DFT results

Q: What does GGA-PBEsol give for CuAu-ordered Ga2AsSb (on the lattice of Al2AsSb) (remark: doubtful)?
A: The elastic stiffness coefficient c13 is 40.61 GPa, the elastic stiffness coefficient c33 is 91.43 GPa and the elastic stiffness coefficient c44 is 41.88 GPa.